Computed values

Within DFT (PBEsol), a (100) film of Pd8Au3 (about 8 Å thick ({510} on the underlying cubic axes), with Ag for the outermost Pd) is found to have a workfunction of 4.94 eV. Within HSE12s, a slab model of the (10-10) surface of Sn2Ga3RhY3 (roughly 12 angstroms thick, using the ordered phase's crystallographic axes, outermost tin atoms replaced by lead) is found to have a workfunction of 3.46 eV. The (110) surface of ScZr4Cu in P4/mmm (8.9 Å film) was studied in DFT (r2SCAN), where its workfunction equals 3.56 eV. The (001) facet of La3GeS2 in #71 (film thickness 12.5 Å) was studied in DFT (r2SCAN), where its workfunction equals 2.05 eV. The (10-10) surface of La3CoAl3Sn2 in P-62m (12.8 Å film) was studied in HSE12s, where its workfunction equals 3.12 eV. Within DFT (r2SCAN), the (11-20) surface of Sc2TeSe in P-6m2 (5.8 Å film) is found to have a workfunction of 3.22 eV. The (110) surface of MgZr5Zn4 in P4/mmm (9.4 Å film) was studied in DFT (PBEsol), where its workfunction equals 4.05 eV. A slab model of the (100) surface of Ni5Pd4Fe4 (roughly 9 angstroms thick, using the ordered phase's crystallographic axes, outermost iron atoms replaced by cobalt) was studied in DFT (PBEsol), where its workfunction equals 4.72 eV.